Within DFT (r2SCAN), Ni3Pt4Cu (space group #123) is found to have a mass density of 16.02 g/cm3, an average nearest-neighbor distance of 2.615 angstrom, a unit-cell parameter a of 2.724 angstrom, a cell parameter along the c axis of 14.26 angstrom and an avg. NN distance at the Ni site (12 neighbors) of 2.650 angstrom.
Within rMS-RPBEl, ScHf3C2Te2 (space group P-3m1) (P-3m1 order with 0% unlike pairs) is found to have a calculated band-gap energy of 0.00 eV.